## Pd₉Ag₂Sn (space group P4/mmm, No. 123), neutral Pd vacancy (VPd) (site 3 of 4), relative to the pure elements, supercell of 24 atoms
DFT (r2SCAN) results
energy of formation: 1.25 eV

## BaSrZn2SiSn (space group P3m1)
MACE-MPA-0 (machine-learned potential) results
C44: 26.21 GPa
Poisson's ratio (Voigt–Reuss–Hill average): 0.253
polycrystalline longitudinal sound velocity: 3.800 km s⁻¹
transverse sound velocity v_t of the polycrystalline aggregate: 2.185 km s⁻¹
Debye temperature Θ_D from the average sound velocity: 237.4 K